DFT results

Hf2ON2 (I4/mmm); DFT (r2SCAN); mean CLTE (100 K): -0.6 ppm/K; mean CLTE (200 K): 0.1 ppm/K; mean CLTE (300 K): 0.9 ppm/K; mean CLTE (400 K): 1.4 ppm/K; mean CLTE (500 K): 1.7 ppm/K; mean CLTE (700 K): 2.1 ppm/K
TiB (Pnma); DFT (r2SCAN); mean CLTE (100 K): 1.5 ppm/K; mean CLTE (200 K): 4.4 ppm/K; mean CLTE (300 K): 6.0 ppm/K; mean CLTE (400 K): 6.9 ppm/K; mean CLTE (500 K): 7.4 ppm/K; mean CLTE (700 K): 7.9 ppm/K [measured: linear thermal expansion coefficient 8.6 10⁻⁶/K]
NbMnSi (No. 189); DFT (r2SCAN); mean CLTE (100 K): 3.5 ppm/K; mean CLTE (200 K): 6.6 ppm/K; mean CLTE (300 K): 7.7 ppm/K; mean CLTE (400 K): 8.2 ppm/K; mean CLTE (500 K): 8.5 ppm/K; mean CLTE (700 K): 8.7 ppm/K
monoclinic HfO2 (P21/c); DFT (r2SCAN); mean CLTE (1000 K): 7.3 ppm/K; mean CLTE (1300 K): 7.4 ppm/K
Co₂MnSn (No. 225); DFT (r2SCAN); mean CLTE (100 K): 6.6 ppm/K; mean CLTE (200 K): 10.4 ppm/K; mean CLTE (300 K): 11.5 ppm/K; mean CLTE (400 K): 12.1 ppm/K; mean CLTE (500 K): 12.4 ppm/K; mean CLTE (700 K): 12.8 ppm/K
α-Ga₄GeO₈; DFT (r2SCAN); mean CLTE (100 K): 1.1 ppm/K; mean CLTE (200 K): 3.2 ppm/K; mean CLTE (300 K): 4.6 ppm/K; mean CLTE (400 K): 5.4 ppm/K; mean CLTE (500 K): 5.9 ppm/K; mean CLTE (700 K): 6.4 ppm/K
Sr₃SiO₅ (No. 130); DFT (r2SCAN); mean CLTE (100 K): 6.2 ppm/K; mean CLTE (200 K): 8.7 ppm/K; mean CLTE (300 K): 9.8 ppm/K; mean CLTE (400 K): 10.4 ppm/K; mean CLTE (500 K): 10.7 ppm/K; mean CLTE (700 K): 11.1 ppm/K
Ag; DFT (r2SCAN); mean CLTE (100 K): 16.9 ppm/K; mean CLTE (200 K): 19.7 ppm/K; mean CLTE (300 K): 20.0 ppm/K; mean CLTE (400 K): 20.0 ppm/K; mean CLTE (500 K): 21.0 ppm/K; mean CLTE (700 K): 21.0 ppm/K [measured: linear thermal expansion coefficient 19.7 10⁻⁶/K]